a Si vacancy near the interface of SiO2 on the polar faces of 4H-SiC, 3.8 Å into the 4H-SiC from interface 2, the C face, (000-1), of 4H-SiC against SiO2, at a site bonded to 4 C by HISS (remark: one site in one model; the same calculation in HSE06 missed its lab check) → E$_t$ − E$_v$ (-1/-2), 4H-SiC 2.87 eV, E$_t$ − E$_v$ (-2/-3), 4H-SiC 3.37 eV